DFT results

At the MACE-MPA-0 (machine-learned potential) level, InCu [No. 194] (+3% uniaxial strain along [1-100], other dimensions held) shows an energy relative to the unstrained cell of 3.880 meV/atom and a uniaxial stress, positive in tension of 2.068 GPa.

According to DFT-PBEsol, ordered Sc$_{0.5}$Ga$_{0.5}$N [No. 10] (+2.4% biaxial strain in the (100) plane) has an energy relative to the unstrained cell of 14.96 meV/atom and a mean in-plane stress, positive in tension of 9.145 GPa.

According to DFT-PBEsol, AgCuMgSnTe4 [I-4] (+1% uniaxial strain along [001]) has an energy relative to the unstrained cell of 0.262 meV/atom and a uniaxial stress, positive in tension of 0.269 GPa.

At the DFT-r2SCAN level, Pb$_{5}$Sn$_{3}$O$_{12}$ [No. 1] (+0.5% biaxial strain in the (001) plane) shows an energy relative to the unstrained cell of 0.418 meV/atom and a mean in-plane stress, positive in tension of 0.903 GPa.

According to DFT (LDA), La2SeF2Cl2 [R-3m] (+2.4% uniaxial strain along [1-100]) has an energy relative to the unstrained cell of 3.995 meV/atom and a uniaxial stress, positive in tension of 2.442 GPa.

According to r2SCAN+D3(BJ), Bi$_{2}$S$_{2}$Se [No. 166] (+1.6% uniaxial strain along [1-100], other dimensions held) has an energy relative to the unstrained cell of 1.911 meV/atom and a uniaxial stress, positive in tension of 1.395 GPa.

According to PET-OMAD-S (machine-learned potential), rock-salt hafnium(III) nitride (+5.4% shear strain between [110] and [001]) has an energy relative to the unstrained cell of 11.73 meV/atom and a shear stress of 5.621 GPa.

At the DFT-r2SCAN level, ordered Sc$_{0.5}$Al$_{0.5}$N [No. 166] (-0.8% uniaxial strain along [11-20]) shows an energy relative to the unstrained cell of 0.870 meV/atom and a uniaxial stress, positive in tension of -3.356 GPa.

According to DFT-r2SCAN, YTeH [No. 187] (-2.4% uniaxial strain along [0001]) has an energy relative to the unstrained cell of 5.002 meV/atom and a uniaxial stress, positive in tension of -3.341 GPa.

According to SevenNet-l3i5 (machine-learned potential), Ca3SeC3 [P-6m2] (-1.5% uniaxial strain along [0001]) has an energy relative to the unstrained cell of 1.417 meV/atom and a uniaxial stress, positive in tension of -1.573 GPa.

According to PET-OMat-S+D3(BJ) (machine-learned potential), cubic boron monoarsenide (+1.8% shear strain between [110] and [001]) has an energy relative to the unstrained cell of 1.902 meV/atom and a shear stress of 2.545 GPa.

According to mBEEF, In4Al2P3Sb3 [P3m1] (-0.8% uniaxial strain along [11-20]) has an energy relative to the unstrained cell of 0.014 meV/atom and a uniaxial stress, positive in tension of -0.549 GPa.